Q: What does r²SCAN give for Ge (Fd-3m) substitutionally doped with 1.4×10²¹ cm⁻³ Cd (3.12 at.%) (periodic dopants in the neutral charge state, lattice vectors of the r2SCAN-relaxed undoped host) (remark: not checked against measurements)?
A: The calculated lattice-strain contribution to the doping-induced band gap change is -0.043 eV.

Q: What does r²SCAN give for Cd-doped GaSb (F-43m, 2.7×10²⁰ cm⁻³, 1.56% of Ga sites substituted) (neutral dopants in a periodic supercell, undoped r2SCAN+rVV10 lattice parameters) (remark: not checked against measurements)?
A: The calculated lattice-strain contribution to the doping-induced band gap change is -0.018 eV.